Simulation summary

## reaction Ru(C6H6)(chd)* → Ru(chd)* + C6H6* on Ru(10-11), chd: 1,3-cyclohexadiene
rev-vdW-DF2 results
remark: this method puts whole depositions too far uphill; an adsorbate's ring lies on the surface, and has nearly left its metal
reaction energy (each species adsorbed separately): -3.29 eV

## reaction ScCl3* + SiH3* → ScCl2* + SiH3Cl* on Sc/Si-terminated ScSi(010) (axes c < a < b)
harmonic transition-state theory on r²SCAN+rVV10//rev-vdW-DF2 results
remark: the same calculation in rev-vdW-DF2 missed its lab check on barriers; no saddle was found on the path
log10 of the forward rate constant in s⁻¹ (200 °C, per site at unit coverages): -13.2
log10 of the forward rate constant in s⁻¹ (300 °C, per site at unit coverages): -8.6
log10 of the forward rate constant in s⁻¹ (400 °C, per site at unit coverages): -5.4
log10 of the backward rate constant in s⁻¹ (300 °C, per site at unit coverages): 10.0

## OsSi (Pm-3m), free-standing 1.18 nm diameter [110] nanowire, 36 atoms per repeat, as Os18Si18, 300 K, current along the wire
RPBE on rescaled r²SCAN geometries results
remark: not checked against measurements; functionals differ widely on its moments; its moments gain little, and may vanish with more k-points
ballistic conductance: 9.67 G₀
ballistic conductance per cross-sectional area: 0.667 ×10¹⁵ S/m²
ratio to the bulk's ballistic conductance per area: 1.39
ratio to the bulk's conductivity (at the same constant relaxation time): 0.405
share of the ballistic conductance in the majority spin channel: 50 %

## diamond(100)-(2×1), with one F on each dimer atom, etch step (*C)2(*CF)CF + HF(g) → (*C)(*CF)CF2 + *CH (HF breaking the C-C back bond), 1.01 nm² cell
HSE06-D3(BJ)//r²SCAN+rVV10 results
remark: r2SCAN+rVV10 missed its lab check on barriers
activation barrier (from the adsorbed state): 7.29 eV
transition-state energy (relative to the separated reactants): 7.23 eV
reverse barrier: 2.33 eV
overall barrier (largest rise from any state to a later one): 7.29 eV

## hexagonal lanthanum oxide, Hf–Y defect pair (Hf_La–Y_La), charge 0, spin 1/2, about C1 symmetry, nucleus: La with 7 O at 2.34 to 2.75 Å, 3.85 Å from the atom with the most spin
DFT-HSE06 results
net spin on the atom (in its Voronoi cell): 0.005 electrons
net d spin on the atom (in its PAW sphere): 0.003 electrons
net f spin on the atom (in its PAW sphere): 0.001 electrons

## added Co atom in a-La2O3, charge state +2, averaged over the lowest-energy site in each cell
DFT-r2SCAN results
remark: a learned potential made the glass
Bader charge of Co: 1.10 e
net spin moment: 3 μB

## zircon-type ZrSiO4, K interstitial, most stable configuration on the diffusion path
DFT-HSE06 results
remark: not checked against measurements
relaxation volume (charge +1, Fermi level at the valence band top): 16.2 Å³
relaxation volume (charge +1, Fermi level at the conduction band bottom): 20.6 Å³

## ruthenium monosilicide (RuSi) (Pm-3m, cubic), pure shear stress on the (112) plane in the [-1-11] direction
RPBE results
remark: the same calculation in r2SCAN missed its lab check; in r2SCAN an instability sets in before the peak
ideal shear strength (first peak of the true stress): 16.6 GPa

## C on Ga's site with added H near the interface of Si3N4 on the polar faces of GaN, 0.5 Å deep in GaN, interface 1, Ga-face (0001) GaN/Si3N4
DFT-HSE06 results
remark: one site in one model; this method missed its lab check
isotropic N-14 hyperfine coupling of the atom with the most spin (charge state -1): 20.7 MHz

## HfZrO4 (Pc), Mg on Hf's site next to Si on Hf's site, polar orthorhombic phase, Hf and Zr in alternate (001) planes, charge -1, spin 1/2, about C1 symmetry, nucleus: Zr with 7 O at 2.10 to 2.22 Å, 2.15 Å from the atom with the most spin
r²SCAN on HSE06 geometries results
remark: this charge is never the stable one
net spin on the atom (in its Voronoi cell): -0.009 electrons

## ZB indium phosphide, Cd–vacancy defect pair (Cd_In–v_P), charge 0, atom: In with 3 P at 2.61 to 2.67 Å and 1 In at 3.19 Å, 2.1 Å from the defect
DFT-r2SCAN results
remark: the vacancy's electrons may be shared out unevenly
Bader charge of In (ground state): 0.56 e
change in the Bader charge of In (from the perfect crystal): -0.26 e

## Zn-doped AlAs (F-43m, 6.8×10²⁰ cm⁻³, 3.12% of Al sites substituted), non-SOC calculation, ordered array of neutral impurities, host at its undoped r2SCAN lattice constants
HSE06 on r²SCAN geometries results
remark: not checked against measurements
dopant scattering potential for holes (rms matrix element times cell volume, between states 0.55 Å⁻¹ apart and 0.17 eV from the band edge): 65 eV Å³

## substitutional zinc (Zn_Hf) near the interface in an amorphous HfO2-on-InGaZn4O7 stack, both layers amorphous, 7-coordinated site (all O) in amorphous HfO2, 1.0 Å away from interface 2
DFT-HSE06 results
remark: one site in one model; a metastable level; not converged with the cell's size; this method missed its lab check
transition level above valence band of amorphous InGaZn4O7 (-1/-2): 1.42 eV
transition level below conduction band of amorphous InGaZn4O7 (-1/-2): 1.05 eV
transition level above valence band of amorphous HfO2 (-1/-2): 1.41 eV
transition level below conduction band of amorphous HfO2 (-1/-2): 4.14 eV

## gaseous NbF4(OtBu), name: (tert-butoxo)tetrafluoroniobium
binary-encounter-Bethe (BEB) theory on G0W0 levels//ωB97X-D3(BJ) results
remark: not checked against measurements
peak total electron-impact ionization cross section: 20.6 Å²
electron energy at the peak of the ionization cross section: 95 eV

## molybdenum mononitride (MoN) (Pnma, orthorhombic), Fe impurity, chemical potentials bounded by the elemental phases or spontaneous vacancy formation, competing compounds not considered
DFT-r2SCAN results
remark: not checked against measurements; the perfect host can distort, which makes this less sure; this route is in doubt
equilibrium activation energy of diffusion as an interstitial, from its most stable site (Mo-rich): 6.93 eV
equilibrium activation energy of diffusion as an interstitial, from its most stable site (N-rich): 7.95 eV

## the aqueous cleavage of the Ga-N bond of GaF2(H2O)-NHGa(OH)2(H2O) (a cluster model of GaN) by HF2⁻, 3 further explicit waters, etchant at 1 mol/L, a path on which the metal first binds the new group
ωB97M-V/SMD//B3LYP-D4 results
remark: this method missed its lab check; no saddle was found, so a constrained structure stands in for it; includes the metal's uptake of water; the metal may hold too few waters; forms with a further bridge, which can be much lower, were left out
electronic energy of the third transition state relative to the separated reactants (Ga-N breaks): -55.6 kJ/mol

## a 5-atom Cu cluster on bare IrO2(110), lowest form found, unreacted with the surface
RPBE results
remark: the same calculation in r2SCAN+rVV10 missed its lab check; may include a change of the surface itself; the thin slab distorts
binding energy per atom against isolated adatoms (positive if bound): 0.39 eV
energy to detach one atom as an isolated adatom: 0.39 eV
energy per atom relative to the bulk metal: 0.29 eV
binding energy per atom against free atoms (positive if bound): 2.75 eV
energy to split into adsorbed clusters of 3 and 2 atoms: 0.46 eV

## w-Al0.86B0.14N(0001) capacitor (W(111) electrodes, shorted, V = 0), single-domain ordered alloy film of 8 cation planes, less abundant cation in zigzag chains, atomically sharp contacts to bcc tungsten strained to the film
RPBE on r²SCAN+rVV10 geometries results
remark: not checked against measurements
out-of-plane electric field in the film (negative if it opposes the polarization): -3.7 MV/cm

## α-cristobalite SiO2(101) at a surface chlorine coverage of 4.9 nm⁻², Ga atom (in C2H6Ga; bonded to 2 C, and to Cl of the surface) of reacted GaMe3 (split into C2H6ClGa (with Cl from the slab, with no bond to the surface) and CH3 (on Si)), θ = 0.61 nm⁻²
HSE06 ΔSCF on r²SCAN+rVV10 geometries results
remark: not checked against measurements; other products may be lower
core-level Ga 2p3/2 binding-energy shift (relative to Ga bonded to 3 C in gaseous GaMe3): 0.33 eV

## amorphous In-Ga-Zn-O (In:Ga:Zn = 2:3:1), O atom (bonded to 1 In and 2 Ga at 1.83 to 2.19 Å), non-defective cell, melt-quench realization 8
r²SCAN with semicore states results
remark: such values missed their lab check; a learned potential made the glass
quadrupole coupling C_Q of ¹⁷O: 5.23 MHz

## bare (0001) β-Si3N4, N atom (bonded to 2 C and Hf) of intact adsorbed Hf(NEtMe)4, θ = 0.67 nm⁻²
HSE06 ΔSCF on r²SCAN+rVV10 geometries results
remark: its lab check passed, but had no case like this; the surface is metastable, as it has a lower form; partly dissociated, with a bond stretched by over 18%
core-level N 1s binding energy (from the vacuum level of the adsorbate-free surface, calibrated to one measured line): 403.30 eV
core-level N 1s binding-energy shift (relative to the substrate's own line): 0.64 eV

## substitutional F on the O site in amorphous Ga-Zn-O (Ga:Zn = 1:2), averaged across sites, EF at the CBM, relative to half the F2 and half the O2 energies
HISS results
remark: a learned potential made the glass; not checked against measurements; some of its traps are shallow in r2SCAN, and may ionise in a larger cell
formation energy (charge -1): 0.09 eV

## amorphous ZnSnO3, reaction Sn-O + H2O → Sn-OH + H-O of one molecule with one Sn-O bond, at one 2.29 Å bond picked for a low product, with the attacked Sn bonded to 6 O, and the leaving O to 2 Zn and 2 Sn at angles of 97°, 102° and 133° to the bond, with the molecule beside it, before it reacts
r²SCAN+rVV10 results
remark: a learned potential made the glass
Bader charge of the attacked Sn: 2.56 e
Bader charge of the leaving O: -1.26 e
Bader charge of the molecule's O: -1.34 e
Bader charge of the transferred H: 0.67 e

## adsorbate-free Al(111), surface Al atom (bonded to 8 Al, and to Si of the adsorbate; 0.1 Å above the adsorbate-free surface's top heavy atom; one of 2 alike) beside the adsorbed product of the step SiH2Cl* → SiH2* + Cl* (earlier: SiH2Cl2 dissociates at its bond to Cl), θ = 0.91 nm⁻²
PBEsol ΔSCF on r²SCAN+rVV10 geometries results
remark: its lab check passed, but had no case like this; the product may have lower forms
core-level Al 2p3/2 binding energy (from the Fermi level, calibrated to one measured line): 72.59 eV
core-level Al 2p3/2 binding-energy shift (relative to the substrate's own line): -0.06 eV

## the first transition state in the aqueous cleavage of the Si-O bond of Si(CH3)2(OH)-OSi(OH)3 (a cluster model of a low-k organosilicate) by F⁻ with NH4⁺, 3 further explicit waters, etchant at 1 mol/L, its parts already together, associative path; at this point: Si-F forms
ωB97M-V/SMD//B3LYP-D4 results
Si-O Wiberg bond order (bond to the leaving group): 0.71
intrinsic atomic orbital charge on the central Si: 1.70 e
intrinsic atomic orbital charge on the leaving O: -1.01 e
Si-F Wiberg bond order (forming bond): 0.19

## ZB gallium arsenide, C–vacancy defect pair (C_As–v_As), total spin moment of 0 μB in the 0 charge state and 1 μB in the -1 charge state, with a metastable structure in the 0 charge state
DFT-r2SCAN results
remark: one charge is never the lowest (negative U); this method missed its lab check
transition level above valence band (0/-1): 0.84 eV
transition level below conduction band (0/-1): 0.12 eV

## adsorbate-free Ta(110), surface Ta atom (bonded to 9 Ta, and to O and N of the adsorbate; 0.2 Å above the adsorbate-free surface's top heavy atom) beside reacted NO (split into N (on Ta) and O (on Ta)), θ = 0.81 nm⁻²
RPBE ΔSCF on r²SCAN+rVV10 geometries results
remark: other products may be lower
core-level Ta 4f7/2 binding energy (from the Fermi level, calibrated to one measured line): 22.35 eV
core-level Ta 4f7/2 binding-energy shift (relative to the substrate's own line): 0.79 eV

## gaseous CoCp(CO)(SMe2), name: carbonyl(cyclopentadienyl)(dimethyl sulfide)cobalt
ωB97X-D3(BJ) results
remark: a ground state's spin is unsure
zero-point energy: 4.695 eV

## CH2CNCCH adsorbed on Co/Si-terminated CoSi2(110)
r²SCAN+rVV10//rev-vdW-DF2 results
remark: the same calculation in rev-vdW-DF2 missed its lab check on binding energies
harmonic free energy of adsorption at 10 Pa (200 °C): -3.01 eV
harmonic free energy of adsorption at 10 Pa (300 °C): -2.67 eV
harmonic free energy of adsorption at 10 Pa (400 °C): -2.34 eV

## the reactant complex of the gas-phase protolysis RhF6 + CH3OH → Rh(CH3O)F5 + HF, quartet
PBE0-D3(BJ)//ωB97X-D3(BJ) results
remark: not checked against measurements
enthalpy at 298 K relative to the separated reactants: -123.7 kJ/mol

## amorphous HfO2 with 6.7 OH groups/nm², N atom (in C6H19AlN3; bonded to 2 C and Al, and to Hf of the surface) of reacted Al(NMe2)3 (turned into C6H19AlN3 (with H from the slab, on Hf and O)), θ = 0.84 nm⁻²
HSE06 ΔSCF on r²SCAN+rVV10 geometries results
remark: its lab check passed, but had no case like this; one small patch, and a learned potential made the glass; other products may be lower
core-level N 1s binding energy (from the vacuum level of the adsorbate-free surface, calibrated to one measured line): 403.70 eV

## SiH3CH3* dissociation to CH3* and SiH3* on the Si-terminated Mo3Si(110) surface at a precoverage of 5.9 I nm⁻², in-plane cell area 1.35 nm²
optB88-vdW//rev-vdW-DF2 results
remark: the same calculation in rev-vdW-DF2 missed its lab check on clean surfaces' barriers; the layer rearranges into a higher form than its reference, and a lower one may exist
activation barrier from the adsorbed reactant: 1.81 eV
energy of the transition state relative to the gas-phase reactant: 1.51 eV